Computed values

Calculations on the neutral complex [RuO2(C4H4O6)(H2O)] in water (trigonal bipyramidal, triplet, ligand bound by 1 alcohol O and 1 carboxyl O, protonated at alcohol O and carboxyl O; ligand, in any protonation state: L-tartrate) with B3LYP-D4/C-PCM with no outer waters yield a highest ν_harm of 3768 cm-1.

Calculations on [Sc(H2PO4)2(H2O)4]+ in water (octahedral, singlet, ligand bound by 2 phosphoryl O, protonated at phosphoryl O ×4; ligand, in any protonation state: phosphate) with B3LYP-D4/C-PCM with no outer waters yield a highest ν_harm of 3838 cm-1.

With B3LYP-D4/C-PCM with no outer waters, we obtain for [WF2(OH)4]²⁻ dissolved in water (octahedral, triplet) a highest ν_harm of 3787 cm-1.

Calculations on [Co(C3H3O4)(H2O)5]2+ (solvent: water) (octahedral, singlet, ligand bound by 1 carboxyl O, protonated at carboxyl O; ligand, in any protonation state: malonate) with B3LYP-D4/C-PCM with no outer waters yield a highest ν_harm of 3766 cm-1.